Simulation summary

[r2SCAN] inverse trirutile Cr2WO6 in P42/mnm, (110) surface (remark: with the NH3 split): NH₃ adsorption energy (ΔE_ads) at a cationic metal or metalloid center = -2.09 eV
[r²SCAN+U] FeTiO3 in P-1, (010) surface, on: cation: NH₃ adsorption energy (ΔE_ads) at a cationic metal or metalloid center = -1.33 eV
[r²SCAN+U] iron(III) oxide(111) slab in Ia3̄, no. 206: NH₃ adsorption energy (ΔE_ads) at a cationic metal or metalloid center = -0.98 eV
[r2SCAN] orthorhombic gadolinium scandate(121) slab: NH₃ adsorption energy (ΔE_ads) at a cationic metal or metalloid center = -1.26 eV
[r²SCAN+U] WMn₃O₆(011̄2) slab in R3̄, no. 148, on: cation: NH₃ adsorption energy (ΔE_ads) at a cationic metal or metalloid center = -1.28 eV
[r2SCAN] AlInO₃(101̄0) slab in P6₃/mmc, no. 194: NH₃ adsorption energy (ΔE_ads) at a cationic metal or metalloid center = -1.21 eV
[r2SCAN] Sr3Ga3TaSi2O14 in P321, (10-10) surface (remark: with the NH3 split): NH₃ adsorption energy (ΔE_ads) at a cationic metal or metalloid center = -1.30 eV
[r2SCAN] HfCa₂O₄(111) slab in Pbam, no. 55: NH₃ adsorption energy (ΔE_ads) at a cationic metal or metalloid center = -1.02 eV
[r2SCAN] La₂Sr₂O₅(130) slab in Cmcm, no. 63, on: cation: NH₃ adsorption energy (ΔE_ads) at a cationic metal or metalloid center = -0.72 eV